Simulation summary

At the binary-encounter-Bethe (BEB) theory on Hartree-Fock orbitals with an ωB97M-V threshold level, gaseous SF5Br (name: bromopentafluorosulfur) (remark: not checked against measurements) shows a total EI cross section (12 eV) of 0.0905 Å², a total EI cross section (15 eV) of 0.777 Å², a total EI cross section (20 eV) of 2.00 Å², a total EI cross section (30 eV) of 4.95 Å², a total EI cross section (50 eV) of 8.32 Å² and a total EI cross section (70 eV) of 9.67 Å². According to ωB97M-V//ωB97X-D3(BJ), the gas-phase dissociation SiBr(OMe)2⁺ → Si(OMe)2⁺ + Br (remark: not checked against measurements) has an energy change on dissociation at 0 K of 3.92 eV. According to TASK, a trivalent silicon center bonded to two Si and one Ge near the boundary between nitrided SiO₂ and Si₀.₇₅Ge₀.₂₅(110) biaxially strained to match silicon (0.7 Å into the Si0.75Ge0.25 from interface 1) (remark: one site in one model; shallow levels aren't counted) has a stable defect charge at EF − EV = 0, with EV that of Si₀.₇₅Ge₀.₂₅ of 0.00 e and a stable defect charge state at EF = EC of Si₀.₇₅Ge₀.₂₅ of -1 e. At the ωB97M-V//ωB97X-D3(BJ) level, gaseous MgH(OH) (name: hydrido(hydroxo)magnesium) (remark: not checked against measurements) shows a first vertical ionization energy of 10.68 eV, an IE_ad (rearranged cation structure) of 7.32 eV, an adiabatic electron affinity (EA_a) of 0.05 eV and an anion vertical electron detachment energy (VEDE) of 0.55 eV. At the HSE06 hybrid DFT level, a Ge dangling bond (backed by three Ge) near the interface of GeO2 on Ge(001) (0.9 Å into the Ge from interface 1, total charge 0, reaction: Ge• + HF → Ge-F + H) (remark: one path at one site in one model; a route with other bond changes is lower; more than one step, with one saddle converged; not checked against measurements) shows a forward energy barrier of 1.87 eV and an activation energy of the reverse reaction of 0.03 eV. At the RPBE level, tetragonal MoSi₂ (molybdenum silicide) (I4/mmm) (C11b structure, in shear on (010) along [100], other stresses relaxed) shows a shear stress based on instantaneous area at a shear strain γ of 1.4% of 2.57 GPa, a shear stress based on instantaneous area at a shear strain γ of 3.5% of 6.39 GPa, a shear stress based on instantaneous area at a shear strain γ of 7% of 12.5 GPa, a shear stress based on instantaneous area at a shear strain γ of 10.5% of 18.2 GPa and a shear stress based on instantaneous area at a shear strain γ of 14% of 23.0 GPa. At the HSE06 ΔSCF on r2SCAN+rVV10 geometries level, a C atom (in C5H9O2; bonded to 2 C and O) of reacted acetylacetone (enol) (turned into C5H9O2 (with H from the slab, on Si)) on (2×1)-reconstructed Si₀.₅Ge₀.₅(100) with each dimer atom capped by a single H (coverage 0.82 per nm²) (remark: one random arrangement of the alloy; other products may be lower) shows a C 1s binding energy (referenced to the vacuum level of the adsorbate-free surface, calibrated to one measured line) of 290.72 eV. At the transition-state theory on r2SCAN+rVV10 level, a single Cu adatom on Mo(110) with Si in a quarter of its top layer (remark: not checked against measurements; the added element's arrangement is assumed) shows a hopping rate per path in the easiest direction at 25 °C of 420000 s⁻¹, a hopping rate per path in the easiest direction at 100 °C of 9.9e+06 s⁻¹, a hopping rate per path in the easiest direction at 250 °C of 3.6e+08 s⁻¹ and a hopping rate per path in the easiest direction at 400 °C of 2.7e+09 s⁻¹. At the r2SCAN on HSE06 geometries level, a divacancy (V2) in Ge (at the measured lattice, charge -2, spin 1, about C2h symmetry, nucleus: Ge with 4 Ge at 2.45 to 2.46 Å, 6.19 Å from the atom with the most spin, mean of 4 alike) (remark: the ground state is unsure; probably depends on the cell's size; the isotropic part lacks core polarization) shows an a_iso(⁷³Ge) of -5.16 MHz and a ⁷³Ge anisotropic hf coupling A_aniso (A∥ = A_iso + 2A_aniso) of -0.41 MHz. At the DD-RSH-CAM level, Mg on Cd's site in wurtzite CdS (P63mc) (remark: a charge may not be stable) shows a transition level (0/2+) above Ev of 0.10 eV and a transition level (0/2+) below Ec of 2.71 eV. According to PBE0-D3(BJ) on r2SCAN+rVV10 geometries, one Kr atom in amorphous sp²-bonded BN (at one cell's bottleneck, in a ring of 8 B and 8 N atoms, centred 2.02 Å from the nearest atom of the undisturbed glass, closest contact Kr to B 2.48 Å) (remark: not checked against measurements; the glass is a bond-switching model) has a permeation barrier (highest point on the lowest-barrier path through the glass, relative to the free gas) of 2.62 eV and a bottleneck energy of the easiest diffusion path through the glass, relative to the most stable site of 2.31 eV. According to RPBE ΔSCF on r2SCAN+rVV10 geometries, an O atom (bonded to C, and to W of the surface; accepting an H bond from O) of intact adsorbed acetylacetone (enol) on bare W(110) slab (coverage 0.88 per nm²) (remark: its lab check passed, but had no case like this) has an O 1s BE (vs. EF, one-point calibration to experiment) of 531.24 eV. According to PBE0-D3(BJ), the gas-phase reaction [Hf(OH)4]2 → 2 Hf(OH)4 (remark: not checked against measurements) has a reaction enthalpy for dissociation at 298 K of 136.1 kJ mol⁻¹ and a ΔS_rxn at 298 K and 1 bar of 232 J/(mol K). At the r2SCAN ΔSCF on r2SCAN+rVV10 geometries level, a surface Al atom (bonded to 8 Al, and to Mo of the adsorbate; 0.1 Å above the adsorbate-free surface's top heavy atom) beside the adsorbed product of the step MoCl4* → MoCl3* + Cl* (earlier: MoCl5 dissociates at its bond to Cl) on bare Al(111) slab (coverage 0.91 per nm²) (remark: its lab check passed, but had no case like this; the product may have lower forms) shows an Al 2p3/2 BE (vs. EF, one-point calibration to experiment) of 72.24 eV, an aluminum 2p3/2 core-electron binding energy shift (ΔCEBE) from the same level in the substrate of -0.41 eV, an initial-state term of ΔEB(Al 2p3/2) relative to the substrate line of -0.47 eV and a screening component of the substrate-referenced aluminum 2p3/2 binding-energy shift of 0.06 eV. At the transition-state theory on rev-vdW-DF2//r2SCAN+rVV10 (no better than guessing on published processes) level, the initial uptake of (cyclopentadienyl)tris(dimethylamido)hafnium after the inhibitor trimethoxy(phenyl)silane (100 Pa; a full layer wherever it stays) on bare Cu(111) vs. a-SiO₂ (4.1 OH/nm²) (precursor at 10 Pa) (remark: this method missed its lab check on sticking probabilities; first steps on ideal surfaces, not a film's selectivity; one patch of a glass that a learned potential made; the slab has a lower form; this approach missed its lab check on selectivity; uptake on Cu(111) may be too high) shows a base-10 logarithm of the uptake rate on Cu(111) relative to SiO₂ at 150 °C of -1.6, a base-10 logarithm of the uptake rate on Cu(111) relative to SiO₂ at 250 °C of -2.5 and a base-10 logarithm of the uptake rate on Cu(111) relative to SiO₂ at 350 °C of -3.1. At the PBEsol on r2SCAN geometries level, an extra Si atom in amorphous Ru70Ta30 (relaxed from the largest voids, mean over sites) (remark: the same calculation in r2SCAN missed its lab check; a learned potential made the glass; other atoms move most in some hops; single hops understate the barrier to diffusion) shows a minimum migration energy for one hop of 1.13 eV. At the transition-state theory on r2SCAN+rVV10 level, the reaction Ru(EtCp)2 → C14H17Ru* + H* (by C-H scission; Ru(EtCp)2 = bis(ethylcyclopentadienyl)ruthenium) at a full inhibitor layer of 2,2,6,6-tetramethyl-3,5-heptanedione (enol) (bound by Hthd → C11H19O2* + ½ H2; 1.9 per nm²) on Ru(0001) (clean surface) (1.57 nm² cell, gas at 10 Pa) (remark: not checked against measurements; an unconfirmed saddle; with estimated vibrations) shows an Arrhenius activation energy of the reaction from the adsorbed state at 250 °C of 1.26 eV, a log10 of the prefactor of the reaction from the adsorbed state in s⁻¹ at 250 °C of 12.8, a log10 of the first-order rate constant for reaction of the adsorbed species, in s⁻¹, at 250 °C of 0.7, a log10 of the back-reaction rate constant in s⁻¹ at 250 °C of 12.7 and a base-10 logarithm of the reactive sticking coefficient, 250 °C of -12.6. According to ωB97M-V without VV10//ωB97X-D3(BJ), gaseous In(OAc) (name: (acetato)indium) has a permanent dipole moment (PDM) of 0.55 D. At the RPBE on rescaled r2SCAN geometries level, the sulfur interstitial in cubic Ir (Fm-3m) (most stable site, S next to 6 Ir, S taken from H2S with release of H2) (remark: not checked against measurements; the small cell strains the interstitial, raising its energy) shows an E_sol (no ZPE) of 5.10 eV and an E_sol incl. r2SCAN ZPE of 5.06 eV. According to LAK + Boltzmann transport with a constant mean free path, orthorhombic intermetallic Y₃Zn₁₁ (Immm) (r2SCAN structure, axes a < b < c) (remark: the same calculation in r2SCAN missed its lab check) has a 295 K Hall concentration (unsigned, from the mean Hall coefficient) of 3.26 ×10²² cm⁻³ and a 295 K Hall mobility per nm of MFP of 1.17 cm²/Vs. At the HSE06 ΔSCF level, an O atom (bonded to 1 H at 0.97 Å, 1 Zn at 2.13 Å and 2 In at 2.25 to 2.29 Å; bonded to the added H; 2.4 Å into the amorphous InGaZnO4 from the interface) at a Ga vacancy with added H (charge 0; 2.8 Å into the amorphous InGaZnO4 from the interface) in a stack of a-SiO₂ on a-InGaZnO₄ (remark: atoms' shifts narrowly missed their lab check; one small model of the interface; includes a wider rearrangement of the stack) shows an O 1s chemical shift from the average binding energy in the bulk-like region of the amorphous InGaZnO₄ in the absence of the defect of 1.20 eV. According to rev-vdW-DF2, gaseous OsC4O4, the monomer of Os3(CO)12 (from the crystal with space group P21/c, 4 formula units per primitive cell) has a magnitude of the molecular dipole of 0.01 D and a lowest harmonic frequency of 46 cm-1. According to transition-state theory on rev-vdW-DF2//r2SCAN+rVV10, the reaction [C4H10O3Si]H* + Hf(NMe2)4 → [C4H10O3Si]Hf(NMe2)3* + HNMe2 (Hf(NMe2)4 = tetrakis(dimethylamido)hafnium) at a full inhibitor layer of butyltrihydroxysilane (bound by Si(nBu)(OH)3 + NH2* → SiC4H11O3* + NH3; 3.4 per nm²), less one molecule per cell, on amorphous Si3N4 with 4.3 NH2 and 4.3 NH per nm² (1.16 nm² cell, gas at 10 Pa) (remark: not checked against measurements; an unconfirmed saddle; its edge-sharing tetrahedra may be unusually reactive; one patch of a glass that a learned potential made; the reference layer relaxed to a lower form; the separated products may be too high; the slab has a lower form; with estimated vibrations) has a log10(r_net / s⁻¹) per site at 150 °C, competing reactions neglected of 4.1, a log10(r_net / s⁻¹) per site at 250 °C, competing reactions neglected of 3.5 and a log10(r_net / s⁻¹) per site at 350 °C, competing reactions neglected of 2.1. At the DFT (PBEsol) level, Ru6 cluster on Pt(111) (lowest form found, unreacted with the surface) (remark: the same calculation in r2SCAN+rVV10 missed its lab check) shows an energy per atom to break the cluster up completely into isolated adatoms on the surface of 1.05 eV, an E_detach (one atom to an isolated adatom) of 1.49 eV, an E_form per atom (vs. bulk metal) of 1.45 eV, a cohesive energy per atom of the adsorbed cluster, including its bonding to the surface, vs. free atoms (positive = bound) of 6.32 eV, a fragmentation energy, N → 4 + 2 atoms, both fragments adsorbed of 1.74 eV and a fragmentation energy, N → 3 + 3 atoms, both fragments adsorbed of 2.18 eV. At the PBE0-D3(BJ)//ωB97X-D3(BJ) level, the process ZrBr₃(g) + e⁻ → ZrBr₂(g) + Br⁺(g) + 2e⁻ (remark: not checked against measurements) shows a thermochemical threshold Eth(0 K) of 16.29 eV. At the PBEsol on r2SCAN+rVV10 geometries level, a free-standing (101) film of 8 cation layers cut from polar orthorhombic (Pca21) ZrO2 (polar axis c, with 5 H2O taken up on each face per 37 Å² cell) (remark: not checked against measurements; it may have no barrier to the lower form; some molecules are loosely bound and turn easily; sensitive to the arrangement of H; only metastable) shows a vacuum level difference between the polar faces (positive minus negative) of -3.39 eV. At the r2SCAN meta-GGA level, the CTB on (111) in cubic InAs (indium arsenide) (F-43m) (a rotation twin) shows an expansion normal to the fault plane of 0.005 Å and a fault-induced potential step ΔV (electron potential energy), crossing towards the cation face of 0.012 eV. At the r2SCAN meta-GGA level, polar orthorhombic (Pca21) ZrO2 with Y on 12.5% of the cation sites and compensating vacancies on 3.12% of the O sites, with the dopants filling adjacent cation planes in turn, normal to the polar phase's c axis (stress-free, Zr28Y4O62 cell, single domain, axis 1 the long one and 3 along the polarization as counted from fluorite) (remark: not checked against measurements; the polar phase is strongly distorted; functionals disagree widely) shows an e33 of 0.47 C/m2. At the r2SCAN-D4/SMD//B3LYP-D4 level, In–N bond cleavage in In(OH)₂(H₂O)-NHIn(OH)₂(H₂O) (a cluster model of InN) by HF in aqueous solution (3 further explicit waters, etchant at 1 mol/L, a path on which the metal first binds the new group) (remark: this method missed its lab check; the change with temperature is unreliable; the metal has fewer neighbors than in many solids, so may react far more easily than its film; the metal may hold too few waters; ωB97M-V's barriers on metals are below measured ones; forms with a further bridge, which can be much lower, were left out) shows a per-bond log10 TST rate (rate in s⁻¹) for 1 M etchant at T = 80 °C of 1.9. At the rev-vdW-DF2 level, the (130) surface of orthorhombic ScSi (scandium silicide) (Cmcm) (outer planes as cut: Si/Si/Sc/Sc at depths of 0.0/1.3/1.7/2.1 Å, axes: 4.0 × 9.9 × 3.7 Å) (remark: not checked against measurements) shows a γ_surf (at mid-range chemical potentials) of 2.53 J m-2, a γ_surf (Si-poor limit) of 2.84 J m-2 and a γ_surf (Si-rich limit) of 2.21 J m-2. At the HSE06 hybrid DFT level, the (102) twin boundary in monoclinic HfO2 (remark: from thin grains and few k-points, so it can be tenths of an eV off) shows a calculated energy gap of 5.79 eV, a highest occupied level relative to the bulk valence band maximum of -0.03 eV and a lowest unoccupied level measured from the bulk CBM of 0.09 eV. At the r2SCAN + Landauer transport level, the Σ29 (520)[001] symmetric tilt grain boundary in fcc Rh (remark: this method missed its lab check; may not be converged) shows an ASR (area-specific resistance) of 0.474 fΩ m², a mean electron reflection probability of 52.8 % and a Landauer–Büttiker conductance per unit area of 1.114 ×10¹⁵ S/m².